Calculations on SrTiF₆ (space group R-3, No. 148) with r²SCAN+rVV10 yield a net moment of 0.0 μB/atom. Calculations on Pt₃SbSe₅ (space group R3, No. 146) with r2SCAN yield a share of Se p in the states at the Fermi level of 60 %. With PBE, we obtain for MnFeIrPt (space group P4mm, No. 99) a net moment of 0.0 μB/atom. Calculations on Tl₄SiS₄ (space group Cc, No. 9) with HSEsol yield a calculated band gap of 2.4 eV. When Tl4SiS4 (phase not stated) is measured, the band gap is 2.2 eV.